Computed values

1. Tl2SrPbI6 (C2/m): AM05 (remark: doubtful) hole conductivity effective mass (directional harmonic mean) 0.749 m_e